DFT results

| Crystal | Space group | Theory | Result |
|---|---|---|---|
| Ca2PdIn8 | P4/mmm | r²SCAN | interband imaginary permittivity ε″ at 3 eV 7.8; interband imaginary permittivity ε″ at 5 eV 4.6 |
| MgRh3Ga2 | P6/mmm | r²SCAN | dNN(Rh–Ga) 2.47 Å; dNN(Mg–Ga) 3.17 Å |
| ordered Sr0.5Ca0.5Au | P4/mmm | r²SCAN | CIE L* 67; a* 21; CIELAB b* 7; CIELAB chroma C* 22 |
| V4O5F7 | P21 | r2SCAN+U | electron m* at 3° relative to the c axis 17 m_0; electron eff. mass (3° off the (100) normal) 23 m_0; b-axis electron effective mass 24 m_0 |
| CoAuF5 | C2/c | r2SCAN+U shifted to the HSE06 gap | static refractive index n(0) 1.85; clamped-ion dielectric permittivity ε(∞) 3.44; real refractive index (589 nm) 2.31; double refraction at long wavelengths 0.456; optical birefringence at 589 nm 1.007; photon energy hν at the 1 per micron onset of direct absorption 2.13 eV |
| NiSi | C2/m | r²SCAN | Fermi-level DOS projected onto Ni 3d orbitals (per eV per Ni atom) 0.29; Fermi-level DOS projected onto Si 3p orbitals (per eV per Si atom) 0.19 |
| C26H26BrN3O3 | P1 | r2SCAN+rVV10 | electron effective mass at 6° from the b axis 37 m_0 |
| RbCuAm2S4 | Cmcm | r²SCAN | magnetic moment per atom 1.5 μB per atom |